r2SCAN+rVV10 on rev-vdW-DF2 geometries predicts that an ordered monolayer of the amine C6H7N (R-NH2 → RNH2*, R = phenyl) on (-111) face of bare monoclinic ZrO₂ (1-molecule cell, 2.25 molecules/nm²) (remark: not checked against measurements) has a reaction energy per molecule (from the uncoated surface and the gas, negative if favourable) of -1.67 eV. PBEsol on r2SCAN geometries predicts that the recoil ejection of H3O from the surface of amorphous HfO₂ loaded with 10.0 nm⁻² HBr, starting from the bare surface (kick to the intact H₃O along the outward normal, no covalent anchoring, O sitting 1.36 Å lower than the highest atom, cell area 1.19 nm², 0 K) (remark: not checked against measurements; it's an ion on the surface but leaves neutral, so this includes moving an electron; a learned potential made the glass) has a frozen-atom removal energy (to take neutral H3O far away with every atom frozen) of 5.28 eV. r²SCAN predicts that O_i near the interfaces of the Hf₀.₅Zr₀.₅O₂/SiO₂/Si(001) stack (1.5 Å into the amorphous SiO2 from interface 2, the first interface of SiO2 with Hf0.5Zr0.5O2, bonded to 1 O + 1 Si at charge 0, bonded to 2 Si at charge -2) (remark: one site in one model; the defect moves or rebonds away from this site; not converged with the cell's size; its depth differs with its charge; the same calculation in HSE06 missed its lab check) has an effective correlation energy U (charge -1) of -0.92 eV. r2SCAN+rVV10 predicts that the band of the scissor of NH2 bonded to Si (2 modes per cell) at the reacting site before the step N-H* + SiMe3(NMe2) → N-SiMe3* + HNMe2 on β-Si₃N₄(10-10) functionalized with NH₂ at 4.5/nm² and NH at 4.5/nm² (supercell cross-section 1.3 nm²) (remark: not checked against measurements) has an infrared intensity (per cell, field normal to the surface) of 41 km/mol. HSE06 on r2SCAN geometries predicts that an O atom (bonded to 2 In and 2 Ga; 2.94 Å from the defect) at an O vacancy (charge +2; the missing O was bonded to 2 In and 2 Ga; nearest metals Ga at 2.2 Å, In at 2.4 Å, In at 2.5 Å, Ga at 3.0 Å and Ga at 3.3 Å) in amorphous InGaZnO_x (In/Ga/Zn molar ratio 2/3/1) (remark: such values missed their lab check; a learned potential made the glass) has a quadrupole coupling C_Q of ¹⁷O of -1.90 MHz. r2SCAN+rVV10 gives a loss peak (mostly the umbrella of CH3 bonded to Si) in the infrared difference spectrum (after less before, reacting groups only, field normal to the surface, 20 cm-1 line width) of the step O-SiMe3* + ZnEt2 → O-ZnEt* + SiMe3Et (earlier: SiMe3(NMe2) binds at O-H and loses NMe2 as HNMe2) on α-cristobalite SiO2(101) with 4.9 single silanols per nm² (1.6 nm² cell) (remark: not checked against measurements; the product may have lower forms) an infrared intensity lost (per cell, as that of one line of the same height) of 15 km/mol. LAK with a full core hole on r2SCAN geometries predicts that an O atom (neighbours Ga at 1.95 Å (which has 4 O), Ga at 1.99 Å (4 O), Zn at 2.11 Å (5 O), In at 2.33 Å (5 O); 1.64 Å from the defect) at an O vacancy (charge +2; the missing O was bonded to 2 In, 1 Ga and 1 Zn; nearest metals Ga at 1.6 Å, Zn at 1.9 Å, In at 2.5 Å, In at 2.7 Å and In at 3.3 Å) in amorphous InGaZnO_x (In/Ga/Zn molar ratio 2/1/2) (convolved with a 1 eV broadening function, energies calibrated on the observed peak of ZnO) (remark: not checked against measurements; a learned potential made the glass; includes a lasting rearrangement of the glass) has a peak cross-section of the O K-edge absorption (1st of 3 peaks) of 1.17 Mb, a peak cross-section of the O K-edge absorption (2nd of 3 peaks) of 0.44 Mb and a peak cross-section of the O K-edge absorption (3rd of 3 peaks) of 0.60 Mb. HSE06 predicts that interstitial H in amorphous In-Sn oxide (In:Sn = 5:1) (155-atom sample no. 2) (remark: a learned potential made the glass; the activation energy is too high, to judge by measurements on In-Ga-Zn oxides) has a long-range migration barrier from the deepest site (charge +1) of 1.44 eV. HSE06-D3(BJ)//r2SCAN+rVV10 predicts that the reaction Al(CH3)2* + H* → AlCH3* + CH4(g) (elimination from an adsorbed fragment; the group's CH3 leaves with the other site's H) at two bonded surface atoms (Ga-H and N-Al(CH3)2) on otherwise bare GaN(10-10) (periodic surface cell, 1.32 nm²) (remark: not checked against measurements; the surface rearranged as it relaxed) has a desorption energy of the gaseous product of 0.31 eV. ωB97M-V//ωB97X-D3(BJ) gives gaseous Zn(NMe2) (name: (dimethylamido)zinc) (remark: the ion is at best metastable) a change in the cation's energy on relaxing from the neutral's geometry of -0.23 eV. LAK on r2SCAN geometries gives a Zn atom (bonded to 4 O; 3.73 Å from the defect) at an O vacancy (charge +2; the missing O was bonded to 2 In and 2 Zn; nearest metals Zn at 2.2 Å, In at 2.5 Å, Zn at 2.6 Å, In at 2.6 Å and Zn at 3.3 Å) in amorphous In-Zn oxide (In:Zn = 1:2) (remark: such values missed their lab check; a learned potential made the glass) a quadrupole coupling C_Q of ⁶⁷Zn of 12.4 MHz. HSE06 predicts that a Pd atom occupying an Al lattice site (Pd_Al) in α-aluminum oxide (charge 0, spin 1/2, about C1 symmetry, nucleus: O with 4 Al at 1.83 to 2.01 Å, 4.24 Å from the atom with the most spin) has an isotropic ¹⁷O hyperfine coupling a of -4.58 MHz, an axial ¹⁷O hyperfine coupling b (A∥ = a + 2b) of -1.23 MHz, a quadrupole coupling eQVzz/h of ¹⁷O of 2.19 MHz, a field-gradient asymmetry η of 0.88, a net spin on the atom (in its Voronoi cell) of 0.007 electrons and a net s spin on the atom (in its PAW sphere) of 0.001 electrons.